Computed values

reaction SiClF$_{2}$(a) → SiF$_{2}$(a) + Cl(a) on PtSi(011), Si termination, b < a < c axis convention | harmonic transition-state theory on r²SCAN+rVV10//rev-vdW-DF2 (remark: the same calculation in rev-vdW-DF2 missed its lab check on barriers) | log10 of the forward rate constant in s⁻¹ (200 °C) 8.1 | log10 of the forward rate constant in s⁻¹ (300 °C) 8.9 | log10 of the forward rate constant in s⁻¹ (400 °C) 9.4 | log10 of the backward rate constant in s⁻¹ (300 °C, per site at unit coverages) 6.5
isolated Se⁰–Sr⁰ atom pair, lowest electronic state found, relative to the separated-atom limit | scalar-relativistic LDA (remark: not checked against measurements) | interaction energy (0.3 Å apart) 8239.2 eV | interaction energy (0.35 Å apart) 5568.3 eV | interaction energy (0.4 Å apart) 3856.4 eV | interaction energy (0.45 Å apart) 2759.3 eV | interaction energy (0.5 Å apart) 2047.2 eV | interaction energy (0.6 Å apart) 1119.3 eV
the reaction CH3NH* → CH3N* + H* on Si-terminated ZrSi2(021) (axes c < a < b) | rev-vdW-DF2 (remark: not checked against measurements) | reaction energy (each species adsorbed separately) -0.11 eV
N dangling bond (back-bonded to two Si) near the nitrided SiO$_{2}$/Si(001) interface, 1.9 Å into the amorphous SiO2 from interface 2, total charge -1, reaction: N-H → bare N + H in a nearby bond | HSE06 hybrid DFT (remark: one path at one site in one model; the products have a lower arrangement; not checked against measurements) | energy of the final state relative to the neutral passivated site alone and an electron at the conduction edge of Si 3.39 eV
otherwise H-covered Si(001)-2×1, reaction SnCl4(g) → SnCl3* + Cl* (dissociative adsorption) at the two atoms of one dimer (bare Ge and bare Ge), 2.36 nm² cell | r²SCAN+rVV10 (remark: this method missed its lab check on barriers; no saddle was found) | activation barrier (from the start of the path) 0.00 eV
O_P in free-standing monolayer phosphorene | r²SCAN+rVV10+SOC (remark: such values missed their lab check) | transition level above valence band (+1/0) -0.28 eV | transition level below conduction band (+1/0) 1.31 eV | transition level relative to the vacuum level (+1/0) -5.47 eV | transition level above valence band (0/-1) 0.80 eV | transition level below conduction band (0/-1) 0.24 eV | transition level relative to the vacuum level (0/-1) -4.40 eV
single nitrogen vacancy near the interface of fully strained Al$_{0.25}$Ga$_{0.75}$N on (0001)-oriented GaN, 3.6 Å inside GaN from its N-polar (000$\bar{1}$) interface with Al$_{0.25}$Ga$_{0.75}$N (interface 2), bonded to 4 Ga | TASK (remark: one site in one model; the same calculation in HSE06 missed its lab check) | transition level above valence band of GaN (+1/0) 2.66 eV | transition level above valence band of GaN (0/-1) 2.70 eV
gas-phase dissociative ionization e⁻ + MoO2(NEt2) → MoO2⁺ + NEt2 + 2 e⁻ | PBE0-D3(BJ)//ωB97X-D3(BJ) (remark: not checked against measurements) | thermochemical threshold energy at 0 K 12.48 eV
a-InGaZnO$_{4}$ model prepared by cooling at 270 K/ps, 24 Ga atoms, melt-quench model no. 3, without defects | r2SCAN meta-GGA (remark: not checked against measurements; a learned potential made the glass) | standard deviation over atoms of the initial-state Ga 1s shift 0.26 eV | lowest initial-state Ga 1s binding-energy shift (relative to their mean) -0.48 eV | highest initial-state Ga 1s binding-energy shift (relative to their mean) 0.66 eV
amorphous In-Ga-Zn oxide (In:Ga:Zn = 3:1:2), O atom (neighbours Ga at 1.83 Å (which has 4 O), Zn at 2.08 Å (4 O), In at 2.18 Å (6 O), In at 2.35 Å (6 O)), defect-free, quenched sample 2, rearranged to a lower form, 1 eV broadening, energy scale calibrated to ZnO's measured peak | r²SCAN with a full core hole (remark: such values missed their lab check; a learned potential made the glass) | onset of the O K-edge absorption (where the cross-section reaches 0.25 Mb) 532.24 eV | centroid of the O K-edge absorption (over 528 to 548 eV) 538.18 eV | peak energy of the O K-edge absorption (1st of 2 peaks) 534.6 eV | peak energy of the O K-edge absorption (2nd of 2 peaks) 539.2 eV
α-cristobalite SiO$_{2}$(101) surface with 4.9 single silanol groups per nm², ordered monolayer of the silanetriol C7H10O3Si (O-H* + R-Si(OH)3 → O-Si(OH)2R* + H2O, R = benzyl), 2.45 molecules/nm², 1 per cell | optB88-vdW on rev-vdW-DF2 geometries (remark: this kind of calculation missed its lab check; such changes were mostly too negative; the silanes aren't cross-linked) | change in work function on coating (the step in the vacuum level, with no band bending) -1.14 eV
third intermediate in the aqueous cleavage of the Ti-N bond of Ti(OH)3-NHTi(OH)3 (a cluster model of the oxidised surface of a nitride of Ti) by H2O2 (keeping its O-O bond), 3 further explicit waters, etchant at 1 mol/L, a path on which the metal first binds the new group; at this point: with the bond whole and a new group other than water on the metal | B3LYP-D4/C-PCM | Ti-N distance (bond to the leaving group) 2.182 Å
loss of one H atom from adsorbed CH$_{2}$CHNH$_{2}$ to the surface, forming CHCHNH$_{2}$* and H*, on Si-terminated NiSi$_{2}$(111) | harmonic transition-state theory on optB88-vdW//rev-vdW-DF2 (remark: the same calculation in rev-vdW-DF2 missed its lab check on barriers) | log10 of the forward rate constant in s⁻¹ (200 °C) 2.5 | log10 of the forward rate constant in s⁻¹ (300 °C) 4.7 | log10 of the forward rate constant in s⁻¹ (400 °C) 6.2 | log10 of the backward rate constant in s⁻¹ (300 °C, per site at unit coverages) 2.3 | log10 of the reaction probability per collision from the gas (300 °C) -5.2
2H-MoS2 (P63/mmc), interstitial W | r²SCAN+rVV10 with HSE06 band edges (remark: a lower state may be missing; spin-orbit coupling matters here, and is left out; less sure for a partly filled d or f shell; a charge may not be stable) | transition level above valence band (+1/0) 1.03 eV | transition level below conduction band (+1/0) 0.45 eV | transition level above valence band (0/-1) 1.08 eV | transition level below conduction band (0/-1) 0.39 eV | transition level above valence band (-1/-2) 1.35 eV | transition level below conduction band (-1/-2) 0.13 eV
hexagonal gallium(III) nitride, As replacing N adjacent to a H interstitial, charge +1, Cs symmetry, atom: the defect's H, with 1 N and 1 Ga as neighbours | r2SCAN meta-GGA | on-site force constant (stiffest axis, with all other atoms held) 34.2 eV/Å² | on-site force constant (middle axis, with all other atoms held) 4.63 eV/Å² | on-site force constant (softest axis, with all other atoms held) 2.24 eV/Å² | harmonic zero-point energy with H less that with D 87 meV
NbF + O⁺ + 2e⁻ channel in the electron ionization of gas-phase NbOF | r²SCAN-D4//ωB97X-D3(BJ) (remark: not checked against measurements) | thermochemical threshold energy at 0 K 21.23 eV
α-gallia (R$\bar{3}$c, no. 167), As interstitial | r²SCAN with HSE06 band edges (remark: a lower state may be missing; the guest may have taken a host atom's site; an unsure finite-size correction; the host's gap may be too narrow) | transition level above valence band (+5/+3) 2.15 eV | transition level below conduction band (+5/+3) 2.49 eV
Sn(NMe2)4 adsorbed on 4H-SiC(0001), with one OH on each top Si atom, molecularly adsorbed at 1.02 per nm² | r²SCAN+rVV10 (remark: an idealized termination) | net Bader charge on the adsorbate 0.10 e | vacuum level shift on adsorption -0.81 eV
wurtzite Al$_{0.67}$Sc$_{0.33}$N alloyed with Lu at 2.08% of the cation sites, stress-free, Al$_{31}$Sc$_{16}$LuN$_{48}$ SQS supercell, one configuration | r²SCAN+rVV10 | mean Born effective charge of N (perpendicular to c) -2.77 e | mean Born effective charge of N (along c) -2.93 e
initially clean RuAl(110) after adsorption of 8.0 N atoms per nm², cell area 1.00 nm² | RPBE//r²SCAN+rVV10 (remark: r2SCAN+rVV10 missed its lab check on level shifts; r2SCAN+rVV10's magnetism here may be an artefact; this coverage is unstable against its neighbours, or a lower structure was missed) | work function 5.31 eV | change in work function from the unmodified surface 0.72 eV
Br2 adsorbed on Si(100)-(2×1), with one OH and one H on each dimer, and every OH on the same side of the row, coverage 0.85 per nm², intact | r²SCAN+rVV10 (remark: at best metastable, as a reacted form is lower in r2SCAN+rVV10) | deformation energy of the surface 0.05 eV | deformation energy of the adsorbate 0.02 eV | interaction energy of the deformed adsorbate and surface -0.57 eV | nonlocal dispersion term of the adsorption energy -0.16 eV | zero-point energy change on adsorption 0.01 eV | highest harmonic wavenumber of the adsorbate 283 cm-1
amorphous Ga-Zn oxide (Ga:Zn = 1:2), O atom (bonded to 1 Ga and 2 Zn; 3.89 Å from the defect) at an O vacancy holding one H (charge +1; as H on metal; the missing O was bonded to 2 Ga and 1 Zn; nearest metals Ga at 1.7 Å, Zn at 2.9 Å, Ga at 3.0 Å, Zn at 3.4 Å and Zn at 3.4 Å) | r2SCAN meta-GGA (remark: not checked against measurements; a learned potential made the glass; without the cell's charged background, about 0.2 eV higher per unit of positive charge; with the core hole its sign may differ) | initial-state O 1s binding-energy shift (relative to its element's mean in the defect-free film) -0.07 eV | initial-state O 1s binding-energy shift (relative to the same atom without the defect) -0.07 eV
gaseous Sn(OH)3, name: trihydroxotin | ωB97X-D3(BJ) | zero-point energy 1.047 eV | lowest harmonic wavenumber 93 cm-1 | highest harmonic wavenumber 3874 cm-1
indium(III) phosphide (InP) (P6$_{3}$mc, no. 186), extrinsic SF on (0001) | r2SCAN meta-GGA | expansion normal to the fault -0.026 Å | step in an electron's potential energy across the fault (going towards the cation face) -0.041 eV